ωB97M-V//ωB97X-D3(BJ) run on gaseous BMeBr, name: bromo(methyl)boron (remark: not checked against measurements) finished: vertical ionization energy = 7.82 eV, VEA = 0.35 eV, adiabatic electron affinity (EA_a) = 0.87 eV, vertical detachment energy of the anion = 1.55 eV
ωB97M-V//ωB97X-D3(BJ) run on gaseous YMe2, name: dimethylyttrium (remark: not checked against measurements) finished: vertical ionization energy = 5.75 eV, adiabatic ionization energy (AIE) = 5.68 eV, VEA = 0.84 eV, adiabatic electron affinity (EA_a) = 0.90 eV, vertical detachment energy of the anion = 0.89 eV
r²SCAN-D4//ωB97X-D3(BJ) run on gaseous FeH(CO)3, name: tricarbonylhydridoiron (remark: not checked against measurements) finished: vertical ionization energy = 8.53 eV, adiabatic ionization energy (AIE) = 8.35 eV, VEA = 1.35 eV
PBE0-D3(BJ)//ωB97X-D3(BJ) run on gaseous Ru(CO)3(NH3), name: amminetricarbonylruthenium (remark: not checked against measurements) finished: vertical ionization energy = 7.49 eV, adiabatic ionization energy (AIE) = 6.75 eV, VEA = 0.45 eV, adiabatic electron affinity (EA_a) = 0.67 eV, vertical detachment energy of the anion = 1.26 eV
ωB97M-V//ωB97X-D3(BJ) run on gaseous SiCl2(NCMe), name: (acetonitrile)dichlorosilicon (remark: not checked against measurements) finished: vertical ionization energy = 8.29 eV, adiabatic ionization energy (AIE) = 7.49 eV, EA (adiabatic, anion made up of loosely associated fragments) = 1.18 eV, anion VDE (anion is a weakly bound complex of fragments) = 1.80 eV
B2GP-PLYP-D3(BJ)//ωB97X-D3(BJ) run on gaseous GeS2, name: germanium disulfide (remark: spin-contaminated) finished: vertical ionization energy = 10.03 eV
B2GP-PLYP-D3(BJ)//ωB97X-D3(BJ) run on gaseous WCl3(OH), name: trichloro(hydroxo)tungsten (remark: not checked against measurements) finished: vertical ionization energy = 7.90 eV, adiabatic ionization energy (AIE) = 7.53 eV, VEA = 1.03 eV, adiabatic electron affinity (EA_a) = 1.98 eV, vertical detachment energy of the anion = 2.87 eV
PBE0-D3(BJ)//ωB97X-D3(BJ) run on gaseous TaCl(OH), name: chloro(hydroxo)tantalum (remark: not checked against measurements; a ground state's spin is unsure) finished: vertical ionization energy = 7.63 eV, adiabatic ionization energy (AIE) = 7.27 eV, VEA = 0.90 eV, adiabatic electron affinity (EA_a) = 0.92 eV, vertical detachment energy of the anion = 0.96 eV
B2GP-PLYP-D3(BJ)//ωB97X-D3(BJ) run on gaseous Ru(allyl)2, name: bis(allyl)ruthenium (remark: not checked against measurements; a ground state's spin is unsure) finished: vertical ionization energy = 7.08 eV, adiabatic ionization energy (AIE) = 6.61 eV, adiabatic electron affinity (EA_a) = 1.17 eV
PBE0-D3(BJ)//ωB97X-D3(BJ) run on gaseous RhCl2(NH2), name: amidodichlororhodium (remark: not checked against measurements; a ground state's spin is unsure) finished: vertical ionization energy = 9.08 eV, adiabatic ionization energy (AIE) = 9.00 eV, VEA = 2.05 eV, adiabatic electron affinity (EA_a) = 2.98 eV
PBE0-D3(BJ)//ωB97X-D3(BJ) run on gaseous ReMe4, name: tetramethylrhenium finished: vertical ionization energy = 6.16 eV
PBE0-D3(BJ)//ωB97X-D3(BJ) run on gaseous Rh(CO)(NH3), name: ammine(carbonyl)rhodium (remark: not checked against measurements) finished: vertical ionization energy = 6.91 eV, VEA = 0.62 eV, adiabatic electron affinity (EA_a) = 0.79 eV, vertical detachment energy of the anion = 0.88 eV
PBE0-D3(BJ)//ωB97X-D3(BJ) run on gaseous BMe2(StBu), name: (tert-butanethiolato)dimethylborane (remark: not checked against measurements) finished: vertical ionization energy = 9.00 eV, adiabatic ionization energy (AIE) = 8.41 eV
PBE0-D3(BJ)//ωB97X-D3(BJ) run on gaseous GeMe(NH2)3, name: triamino(methyl)germane (remark: not checked against measurements) finished: vertical ionization energy = 8.73 eV, adiabatic ionization energy (AIE) = 8.11 eV
B2GP-PLYP-D3(BJ)//ωB97X-D3(BJ) run on gaseous RuCl3(OH), name: trichloro(hydroxo)ruthenium (remark: not checked against measurements) finished: vertical ionization energy = 9.22 eV, adiabatic ionization energy (AIE) = 9.17 eV, VEA = 2.40 eV, adiabatic electron affinity (EA_a) = 3.70 eV, vertical detachment energy of the anion = 4.31 eV
ωB97M-V//ωB97X-D3(BJ) run on gaseous MoOCl(OMe), name: chloro(methoxo)oxomolybdenum (remark: not checked against measurements) finished: vertical ionization energy = 8.73 eV, adiabatic ionization energy (AIE) = 8.30 eV, VEA = 1.41 eV, adiabatic electron affinity (EA_a) = 1.59 eV, vertical detachment energy of the anion = 1.75 eV
CCSD(T)//ωB97X-D3(BJ) run on gaseous AlPhCl2, name: dichloro(phenyl)aluminium (remark: not checked against measurements) finished: vertical ionization energy = 9.60 eV, adiabatic ionization energy (AIE) = 9.26 eV, adiabatic electron affinity (EA_a) = 0.97 eV, vertical detachment energy of the anion = 2.07 eV
CCSD(T)//ωB97X-D3(BJ) run on gaseous PbCl2, name: lead dichloride (remark: not checked against measurements) finished: vertical ionization energy = 10.46 eV, adiabatic ionization energy (AIE) = 10.04 eV, VEA = 1.52 eV, adiabatic electron affinity (EA_a) = 1.76 eV, vertical detachment energy of the anion = 1.93 eV
B2GP-PLYP-D3(BJ)//ωB97X-D3(BJ) run on gaseous HfCpBr3, name: tribromo(cyclopentadienyl)hafnium (remark: not checked against measurements) finished: vertical ionization energy = 9.49 eV, adiabatic ionization energy (AIE) = 9.18 eV, VEA = 0.45 eV, adiabatic electron affinity (EA_a) = 0.84 eV, vertical detachment energy of the anion = 1.19 eV
PBE0-D3(BJ)//ωB97X-D3(BJ) run on gaseous SiH2(NEt2)2, name: bis(diethylamino)silane (BDEAS) (remark: not checked against measurements) finished: vertical ionization energy = 7.51 eV, adiabatic ionization energy (AIE) = 7.30 eV
ωB97M-V//ωB97X-D3(BJ) run on gaseous GeMe2, name: dimethylgermanium (remark: not checked against measurements; a structure keeps a stray imaginary mode) finished: vertical ionization energy = 8.25 eV, adiabatic ionization energy (AIE) = 7.84 eV, VEA = 0.38 eV, adiabatic electron affinity (EA_a) = 0.46 eV
B2GP-PLYP-D3(BJ)//ωB97X-D3(BJ) run on gaseous AlCl2(SMe), name: dichloro(methanethiolato)aluminium (remark: not checked against measurements) finished: vertical ionization energy = 9.73 eV, adiabatic ionization energy (AIE) = 9.29 eV, adiabatic electron affinity (EA_a) = 1.03 eV, vertical detachment energy of the anion = 2.20 eV
ωB97M-V//ωB97X-D3(BJ) run on gaseous GaF3, name: gallium trifluoride (remark: unsure, as CCSD(T) disagrees) finished: vertical ionization energy = 14.93 eV
B2GP-PLYP-D3(BJ)//ωB97X-D3(BJ) run on gaseous Ge(allyl)Cl3, name: (allyl)trichlorogermane (remark: not checked against measurements) finished: vertical ionization energy = 9.88 eV, adiabatic ionization energy (AIE) = 9.27 eV, adiabatic electron affinity (EA_a) = 1.30 eV, vertical detachment energy of the anion = 3.12 eV